crystal	system	theory	remark	adsorption energy (negative if bound) [eV]
HCl adsorbed on bare WC(0001), ending in W	coverage 1.14 per nm², intact	rev-vdW-DF2	the same calculation in r2SCAN+rVV10 missed its lab check; at best metastable, as a reacted form is lower in r2SCAN+rVV10	-0.37
NEt3 adsorbed on β-Si3N4(0001) with 6.0 NH2 and 6.0 NH per nm²	molecular adsorption, coverage 0.67 nm⁻²	RPBE-D3//r2SCAN+rVV10	not checked against measurements	-0.59